According to DFT (PBEsol), AuSiAs [R3m] (+3% uniaxial strain along [11-20]) has a lowest optical phonon at the zone centre (negative if imaginary) of 77.63 cm⁻¹.
According to r2SCAN meta-GGA, Ag2ZnBr4 [I-4] has a formation energy of -0.80 eV/atom.
According to HSE03, MgCu4P2 [P42/mnm] (-0.8% biaxial strain in the (001) plane) has a density of states within about 0.4 eV of the Fermi level of 0.093 states/eV per atom, an energy relative to the unstrained cell of 0.881 meV/atom and a mean in-plane stress, positive in tension of -1.331 GPa.
According to AM05, WV3C4 [P-6m2] has a volume of 9.3 Å³/atom.